Simulation summary

We ran rev-vdW-DF2 on Al(CH$_3$)$_3$* → Al(CH$_3$)$_2$* + CH$_3$* on Al-terminated RuAl(100) with 11.2 CO nm⁻² preadsorbed (slab area 1.07 × 10⁻¹⁴ cm² per cell) (remark: this method puts whole depositions too far uphill; it may split as it lands; the layer rearranges into a higher form than its reference, and a lower one may exist; an adsorbed state may be short-lived) and found that its reaction energy for separately adsorbed reactants and products is 1.85 eV.

When the reaction Ni(EtCp)* + H* → Ni* + EtCpH* on Al-terminated NiAl(100) (EtCpH: 1-ethylcyclopentadiene) is calculated with optB88-vdW//rev-vdW-DF2 (remark: this method puts whole depositions too far uphill), the reaction energy for separately adsorbed reactants and products is 0.06 eV.

We ran rev-vdW-DF2//r2SCAN+rVV10 on the reaction CH3* → CH2* + H* (decomposition of an adsorbed fragment; the group's H moves to a surface P atom that is three or more bonds from its site, and its C atom bonds to a surface In atom that is two bonds from its site) at two bonded surface atoms (In-CH3 and P-H) on otherwise clean InP(110) surface (slab model with a 1.47 nm² lateral cell) (remark: not checked against measurements) and found that its E$_{rxn}$ is 1.83 eV and its ΔE to the best-site product found is 0.92 eV.

We ran PBE0-D3(BJ) on r2SCAN+rVV10 geometries on the reaction Si-C + HCl → Si-Cl + H-C of one molecule with one Si-C bond in a-SiC:H with 42 at.% H (modeled as Si$_{40}$C$_{44}$H$_{60}$) (single typical site, bond length 1.95 Å, target Si coordination: 1 H and 3 C, leaving C coordination: 4 Si, angles to the bond at C: 108°, 109°, 110°) (remark: the same calculation in r2SCAN+rVV10 missed its lab check on reaction energies; the glass is a bond-switching model) and found that its overall reaction energy from the free gas molecule and guest-free glass to the product (negative if downhill) is -0.30 eV.

When the reaction Ir(acac)* + O* → Ir* + CH3C(O)2CHC(CH3)O* on Ir(100) (acac: acetylacetonate) is calculated with r2SCAN+rVV10//rev-vdW-DF2 (remark: this method puts whole depositions too far uphill), the reaction energy for separately adsorbed reactants and products is 0.44 eV.

When the etch step (*N)SiF3 + HF(g) + H2O(g) → *NH + H2O(g) + SiF4(g) (HF breaking the last Si-N back bond, with H2O as the proton's relay; once the site has reacted with 2 HF) on β-Si3N4(0001) with 6.0 OH and 6.0 NH per nm² (1.50 nm² cell) is calculated with HSE06-D3(BJ)//r2SCAN+rVV10 with a ωB97M-V cluster correction (remark: not checked against measurements; the reference surface relaxed to a lower form; the surface is metastable, as it has a lower form), the ΔE (separated reactants → separated products) is -0.70 eV, the ΔE (separated reactants → adsorbed products) is -1.55 eV and the energy cost of releasing both volatile products from the surface into the gas phase is 0.85 eV.

When the reaction Ga-O + HCl → Ga-Cl + H-O of one molecule with one Ga-O bond in InGaZnO$_4$ (amorphous) (representative 1.92 Å Ga–O bond, attacked Ga with 5 O neighbours, leaving O with 1 Ga, 2 Zn, 1 In at 102°, 105°, 109° to the bond) is calculated with r2SCAN on r2SCAN+rVV10 geometries (remark: the same calculation in r2SCAN+rVV10 missed its lab check on reaction energies; a learned potential made the glass; other bonds change too; the search is unsure in glasses with a metal; the molecule falls apart with no barrier; the attacked bond doesn't fully break; includes a lasting rearrangement of the glass), the overall reaction energy from the free gas molecule and guest-free glass to the product (negative if downhill) is 1.36 eV.

We ran RPBE//r2SCAN+rVV10 on the reaction O-H* + O-Ga(NMe2)2* → (O)2Ga(NMe2)* + HNMe2 (later ligand exchange; following O-H* + Ga(NMe2)3 → O-Ga(NMe2)2* + HNMe2; the grafted Ga is bonded to one O and one OH of the surface) on amorphous SiO2 with 4.1 OH per nm² (1.45 nm² cell) (remark: not checked against measurements; one patch of a glass that a learned potential made; the starting surface has a lower form) and found that its reaction energy ΔE with the products at infinite separation is 1.50 eV, its reaction energy at the most stable site found, to the separated products is -0.11 eV, its E$_{adsorbed}$ products − E$_{reactants}$, before desorption is -0.06 eV and its desorption energy of the gas-phase product is 1.56 eV.

We ran RPBE//rev-vdW-DF2 on the reaction Al(CH3CH(CH2)CH3)(MeCp)* → Al(MeCp)* + CH3CH(CH2)CH3* on Al-terminated D023-ZrAl3(110) (remark: this method puts whole depositions too far uphill) and found that its reaction energy for separately adsorbed reactants and products is -0.41 eV.

We ran rev-vdW-DF2 on r2SCAN+rVV10 geometries on the reaction B-O + HBr → B-Br + H-O of one molecule with one B-O bond in borophosphosilicate glass with three B and two P to 14 Si (modelled as Si28B6P4O75) (lowest found in a search over such bonds) (remark: the same calculation in r2SCAN+rVV10 missed its lab check on reaction energies; the glass is a bond-switching model; the attacked bond doesn't fully break) and found that its overall reaction energy from the free gas molecule and guest-free glass to the product (negative if downhill) is -0.21 eV.

We ran rev-vdW-DF2//r2SCAN+rVV10 on the reaction I* + H* → HI(g) (recombinative desorption) at two neighbouring top atoms (Ge-I and Ge-H) on otherwise H-covered Si(111) (1.15 nm² cell) (remark: not checked against measurements) and found that its reaction energy with products at infinite separation is 2.71 eV.

When SiCl$_2$OH* → SiCl$_2$* + OH* on Si-terminated Mo$_5$Si$_3$(110) is calculated with r2SCAN+rVV10//rev-vdW-DF2 (remark: not checked against measurements), the reaction energy for separately adsorbed reactants and products is 0.08 eV.

We ran r2SCAN on r2SCAN+rVV10 geometries on the reaction Hf-O + HCl → Hf-Cl + H-O of one molecule with one Hf-O bond in HfAl$_2$O$_5$ (amorphous) (min. found across such bonds) (remark: the same calculation in r2SCAN+rVV10 missed its lab check on reaction energies; a learned potential made the glass; the search is unsure in glasses with a metal; the attacked bond doesn't fully break) and found that its overall reaction energy from the free gas molecule and guest-free glass to the product (negative if downhill) is -0.36 eV.

When the cleavage of Al(C$_2$H$_5$)I* into Al(C$_2$H$_5$)* and I* on the Al/Cu-terminated (101) surface of θ-phase CuAl$_2$ is calculated with optB88-vdW//rev-vdW-DF2 (remark: this method puts whole depositions too far uphill), the reaction energy for separately adsorbed reactants and products is -0.03 eV.

We ran rev-vdW-DF2//r2SCAN+rVV10 on the reaction OH* + HCOOH → O2CH* + H2O (surface group's replacement) on wurtzite-phase ZnO(0001) ALD starting surface with 5.6 bridging hydroxyls (OH) per nm² (slab model with a 1.08 nm² lateral cell) (remark: not checked against measurements; the polar slab has an unscreened field) and found that its reaction energy at the most stable site found, from separated reactants to separated products is -0.93 eV.

We ran optB88-vdW//rev-vdW-DF2 on Pt(CH$_2$)(CH$_3$)(CO)$_2$* dissociation into Pt(CH$_3$)(CO)$_2$* and CH$_2$* on Pt(111) (remark: this method puts whole depositions too far uphill; a bond is so stretched that an adsorbate may be little more than its pieces; a ligand is bound by another atom than usual) and found that its reaction energy for separately adsorbed reactants and products is 0.16 eV.

We ran RPBE//rev-vdW-DF2 on the reaction CH3O* → HCHO* + H* on Si/Ti-terminated Ti5Si3(0001) (remark: not checked against measurements; the program warned about an electronic state) and found that its reaction energy for separately adsorbed reactants and products is -0.51 eV.

We ran rev-vdW-DF2 on the surface reaction CHNH$_2$* → NH$_2$* + CH* on η2 CuAl(001) (Al/Cu termination, b < c < a setting) (remark: not checked against measurements) and found that its reaction energy for separately adsorbed reactants and products is -0.76 eV.

When the dissociation of adsorbed H$_2$O$_2$ into adsorbed OOH and H on O-precovered Mo(110) (10.7 O atoms per nm²) (slab area 1.12 × 10⁻¹⁴ cm² per cell) is calculated with optB88-vdW//rev-vdW-DF2 (remark: not checked against measurements; an adsorbed state may be short-lived; the layer rearranges into a lower form than its reference; a bond is so stretched that an adsorbate may be little more than its pieces; a pose with a barely broken bond is lower; includes a transfer of charge that depends on the cell, and is probably overstated; the layer has a lower arrangement that the search missed), the reaction energy for separately adsorbed reactants and products is -1.11 eV.

We ran r2SCAN+rVV10//rev-vdW-DF2 on the decomposition of NH$_3$* into NH$_2$* and H* over Rh(111) with MeCp preadsorbed at 1.9 × 10¹⁴ cm⁻² (slab area 1.57 × 10⁻¹⁴ cm² per cell) (remark: not checked against measurements; the slab's lower magnetic state isn't used) and found that its reaction energy for separately adsorbed reactants and products is 0.00 eV.

We ran r2SCAN on r2SCAN+rVV10 geometries on the reaction Si-O + CH3OH → Si-OCH3 + H-O of one molecule with one Si-O bond in porous carbon-doped oxide (SiCOH) with a methyl-to-silicon ratio of 2:3 (Si$_{27}$C$_{18}$O$_{45}$H$_{54}$ supercell) (one typical bond, r = 1.61 Å, θ(Si–O–Si) = 143°, nearest neighbors of attacked Si: 4 O, of leaving O: 2 Si) (remark: the same calculation in r2SCAN+rVV10 missed its lab check on reaction energies; the glass is a bond-switching model) and found that its overall reaction energy from the free gas molecule and guest-free glass to the product (negative if downhill) is 0.29 eV.

When the reaction SiH3Cl* → SiH3* + Cl* on Co/Si-terminated CoSi(100) precovered with 1.9 (EtCp) per nm² (1.56 nm² cell) is calculated with rev-vdW-DF2 (remark: not checked against measurements; it may split as it lands), the reaction energy for separately adsorbed reactants and products is -0.21 eV.

When the ligand transfer O* + CCl4 → O-CCl3* + Cl*, which hands Cl to a top Sc atom (originally bonded to 5 O) on adsorbate-free Sc$_2$O$_3$(111) (bixbyite) (periodic surface cell, 1.67 nm² in area) is calculated with r2SCAN+rVV10 (remark: not checked against measurements; the ligand ends on another atom), the product energy with respect to the separated reactants is -3.39 eV.

We ran rev-vdW-DF2//r2SCAN+rVV10 on the etch step *GaCl2 + Cl2(g) → *GaCl2-Cl + Cl (on 1 P), where Cl is shared with Ga (Cl2 splitting its Cl-Cl bond; once the site has reacted with 2 Cl2) on bare (110)-oriented GaP substrate (simulation box with 1.25 nm² in-plane area) (remark: not checked against measurements) and found that its energy of reaction (infinitely separated reactants to product) is -2.97 eV.

When the reaction Ti(N(CH3)2)2Cl2* + H* → Ti(N(CH3)2)2Cl* + HCl* on Si-terminated C49-TiSi2(021) (axes a < c < b) is calculated with rev-vdW-DF2 (remark: this method puts whole depositions too far uphill), the reaction energy for separately adsorbed reactants and products is 1.26 eV.

We ran r2SCAN+rVV10//rev-vdW-DF2 on SiH$_2$Cl$_2$(ad) → SiH$_2$Cl(ad) + Cl(ad) on NiSi(111) (Ni/Si-terminated) with dmap precoverage 1.9 nm⁻² (1.54 nm² cell, dmap: 1-dimethylamino-2-propoxide) (remark: not checked against measurements; an adsorbed state may be short-lived; only a state on top of the layer, and a chemisorbed one may have been missed; the layer has a lower arrangement that the search missed) and found that its reaction energy for separately adsorbed reactants and products is -1.54 eV.

When the reaction SiH2I2* → SiHI2* + H* on Ni-terminated δ-Ni2Si(100) (axes b < a < c) precovered with 22.9 Ni per nm² (1.05 nm² cell) is calculated with RPBE//rev-vdW-DF2 (remark: not checked against measurements; it may split as it lands; an adsorbed state may be short-lived), the reaction energy for separately adsorbed reactants and products is -1.81 eV.

When the reaction O-H* + O-Zr(C5H5)(NMe2)2* → (O)2Zr(C5H5)(NMe2)* + HNMe2 (later ligand exchange; following O-H* + ZrCp(NMe2)3 → O-Zr(C5H5)(NMe2)2* + HNMe2; the grafted Zr is bonded to two O and one OH of the surface) on hydroxylated monoclinic ZrO$_2$(001), with 7.5 bridging OH per nm² (simulation box cross-sectional area: 1.07 nm2) is calculated with rev-vdW-DF2//r2SCAN+rVV10 (remark: not checked against measurements), the reaction energy ΔE with the products at infinite separation is 0.08 eV, the reaction energy at the most stable site found, to the separated products is 0.01 eV, the E$_{adsorbed}$ products − E$_{reactants}$, before desorption is -1.17 eV and the desorption energy of the gas-phase product is 1.25 eV.

We ran RPBE//rev-vdW-DF2 on the reaction HfHCp(NH)Cl* → HfHCp(NH)* + Cl* on Hf/N-terminated HfN(100) (remark: this method puts whole depositions too far uphill) and found that its reaction energy for separately adsorbed reactants and products is -0.14 eV.

We ran r2SCAN+rVV10//rev-vdW-DF2 on the reaction Ru(chd)(CO)3* → Ru(CO)3* + chd* on Ru(10-15) (chd: 1,3-cyclohexadiene) (remark: this method puts whole depositions too far uphill) and found that its reaction energy for separately adsorbed reactants and products is -1.43 eV.

When the etch step *HfCl + HCl(g) → *HfCl-Cl + H (on 1 O), where Cl is shared with Hf (HCl splitting its H-Cl bond; once the site has reacted with 1 HCl) on bare m-HfO$_2$($\bar{1}$11) surface (periodic surface cell, 1.31 nm² in area) is calculated with RPBE//r2SCAN+rVV10 (remark: not checked against measurements; other bonds change too; the product isn't quite the equation's), the product energy with respect to the separated reactants is -0.25 eV.

When the surface step H$_2$* → 2 H* over Si-terminated NiSi$_2$(111) carrying 15.6 Si per nm² (slab area 1.15 × 10⁻¹⁴ cm² per cell) is calculated with rev-vdW-DF2 (remark: not checked against measurements), the reaction energy for separately adsorbed reactants and products is -0.25 eV.